DFT results

When MgTeO4 (P2/c, monoclinic) is calculated with r²SCAN+rVV10, the κL along the highest-κ direction at 300 K (r2SCAN, BTE) is 18.64 W/(m K).
When chalcopyrite AgInSe2 (I-42d) is calculated with r²SCAN, the κL along the highest-κ direction at 300 K (r2SCAN, BTE) is 0.85 W/(m K).
We ran r²SCAN on monticellite (MgCaSiO4) and found that its κL along the highest-κ direction at 300 K (r2SCAN, BTE) is 7.74 W/(m K).
When WMgSr2O6 (I4/m, tetragonal) is calculated with r²SCAN, the κL along the highest-κ direction at 300 K (r2SCAN, BTE) is 3.10 W/(m K).
When ZnGeAsP (I212121, orthorhombic) is calculated with r²SCAN, the κL along the highest-κ direction at 300 K (r2SCAN, BTE) is 23.13 W/(m K).
We ran r²SCAN on Sr3AsP2 (P-62m, hexagonal) and found that its κL along the highest-κ direction at 300 K (r2SCAN, BTE) is 3.80 W/(m K).
We ran r²SCAN on orthorhombic Zr3N4 and found that its κL along the highest-κ direction at 300 K (r2SCAN, BTE) is 8.07 W/(m K).
We ran r²SCAN+rVV10 on spinel Sc2ZnSe4 and found that its κL along the highest-κ direction at 300 K (r2SCAN, BTE) is 6.84 W/(m K).
We ran r²SCAN on YMoB4 (Pbam) and found that its κL along the highest-κ direction at 300 K (r2SCAN, BTE) is 48.84 W/(m K).
When ZnYCsTe3 (Cmcm, orthorhombic) is calculated with r²SCAN, the κL along the highest-κ direction at 300 K (r2SCAN, BTE) is 1.54 W/(m K).
We ran r²SCAN on InSc2O (P63/mmc, hexagonal) (temperature: 300) (remark: without scattering by electrons; metallic, and in good metals electrons carry most of the heat; the lattice part leaves out scattering by electrons, so may be too high) and found that its κL along the highest-κ direction at 300 K (r2SCAN, BTE) is 11.26 W/(m K), its isotopically pure average lattice thermal conductivity at 300 K (r2SCAN, BTE) is 9.98 W/(m K), its κph,a (300 K, r2SCAN BTE) is 11.26 W/(m K), its lattice thermal conductivity along the b axis at 300 K (BTE, r2SCAN) is 11.26 W/(m K) and its lattice thermal conductivity κL in the c direction at 300 K from the phonon BTE with the r2SCAN functional is 7.35 W/(m K).
We ran r²SCAN on rhombohedral HoOF and found that its κL along the highest-κ direction at 300 K (r2SCAN, BTE) is 7.50 W/(m K).
When WTh3N6 (Cmc21, orthorhombic) is calculated with r²SCAN, the κL along the highest-κ direction at 300 K (r2SCAN, BTE) is 6.56 W/(m K).
We ran r²SCAN on ZnBeSi2As4 (I-4, tetragonal) and found that its κL along the highest-κ direction at 300 K (r2SCAN, BTE) is 40.39 W/(m K).
We ran r²SCAN+rVV10 on AuSbSe (Pca21, orthorhombic) (temperature: 300) and found that its κL along the highest-κ direction at 300 K (r2SCAN, BTE) is 5.18 W/(m K), its isotopically pure average lattice thermal conductivity at 300 K (r2SCAN, BTE) is 3.30 W/(m K), its 4ph scattering rate Γ_4ph normalised by the total rate for heat-carrying modes at 300 K (BTE with r2SCAN force constants) is 14.0 %, its phonon mean-free-path at a normalised accumulated thermal conductivity of 0.5 at 300 K (Peierls–Boltzmann equation, r²SCAN) is 39.7 nm, its κph,a (300 K, r2SCAN BTE) is 0.56 W/(m K) and its lattice thermal conductivity along the b axis at 300 K (BTE, r2SCAN) is 5.18 W/(m K).
We ran r²SCAN+rVV10 on HgCu2SiTe3Se (Cm, monoclinic) and found that its κL along the highest-κ direction at 300 K (r2SCAN, BTE) is 1.84 W/(m K).
When ordered MgSiSb1.5P0.5 (C2, monoclinic) is calculated with r²SCAN, the κL along the highest-κ direction at 300 K (r2SCAN, BTE) is 10.98 W/(m K).
When MgBaO2 (P3121, trigonal) is calculated with r²SCAN, the κL along the highest-κ direction at 300 K (r2SCAN, BTE) is 4.40 W/(m K).
When AlInSeS2 (P61, hexagonal) (temperature: 300) is calculated with r²SCAN, the κL along the highest-κ direction at 300 K (r2SCAN, BTE) is 3.58 W/(m K), the isotopically pure average lattice thermal conductivity at 300 K (r2SCAN, BTE) is 3.06 W/(m K), the 4ph scattering rate Γ_4ph normalised by the total rate for heat-carrying modes at 300 K (BTE with r2SCAN force constants) is 6.8 %, the phonon mean-free-path at a normalised accumulated thermal conductivity of 0.5 at 300 K (Peierls–Boltzmann equation, r²SCAN) is 119.1 nm, the κph,a (300 K, r2SCAN BTE) is 2.75 W/(m K) and the lattice thermal conductivity along the b axis at 300 K (BTE, r2SCAN) is 2.75 W/(m K).
We ran r²SCAN on ordered ZnSn0.5Ge0.5As2 (I-4, tetragonal) and found that its κL along the highest-κ direction at 300 K (r2SCAN, BTE) is 16.24 W/(m K).
We ran r²SCAN on YScO2(O2) (Cm) and found that its κL along the highest-κ direction at 300 K (r2SCAN, BTE) is 13.72 W/(m K).
We ran r²SCAN on GaCd2AgS4 (Pmn21, orthorhombic) and found that its κL along the highest-κ direction at 300 K (r2SCAN, BTE) is 2.11 W/(m K).
When MgY2Te4 (Fd-3m, cubic) is calculated with r²SCAN, the κL along the highest-κ direction at 300 K (r2SCAN, BTE) is 3.85 W/(m K).
We ran r²SCAN on ordered Ga0.5Al0.5As0.5P0.5 (R3m, rhombohedral) (temperature: 300) and found that its κL along the highest-κ direction at 300 K (r2SCAN, BTE) is 51.70 W/(m K), its isotopically pure average lattice thermal conductivity at 300 K (r2SCAN, BTE) is 48.43 W/(m K), its 4ph scattering rate Γ_4ph normalised by the total rate for heat-carrying modes at 300 K (BTE with r2SCAN force constants) is 8.2 %, its phonon mean-free-path at a normalised accumulated thermal conductivity of 0.5 at 300 K (Peierls–Boltzmann equation, r²SCAN) is 178.9 nm, its κph,a (300 K, r2SCAN BTE) is 51.70 W/(m K) and its lattice thermal conductivity along the b axis at 300 K (BTE, r2SCAN) is 51.70 W/(m K).